Task: estimate the DFT-r2SCAN result for Si on N's site in wurtzite AlN (P63mc) (charge +1, 2 unpaired electrons).
Answer: shortest Si–Al interatomic distance 2.26 Å, bond-stretching force constant k between Si and its nearest Al neighbor 10.6 eV/Å², distance between Si and its 2nd closest neighboring Al atom 2.28 Å, Si–Al stretching force constant for the 2nd nearest Al atom 9.7 eV/Å², d(Si–Al) for the 3rd nearest Al atom 2.31 Å and Si–Al stretching force constant for the 3rd nearest Al atom 8.9 eV/Å²